BN (F-43m), Mg on B's site next to a vacancy of N, charge +1, spin 1/2, about C3v symmetry, nucleus: B with 4 N at 1.54 to 1.61 Å, 2.37 Å from the atom with the most spin, mean of 6 alike by r2SCAN on HSE06 geometries => nuclear quadrupole coupling constant of ¹¹B 0.81 MHz, net spin within the atom's Voronoi cell 0.007 electrons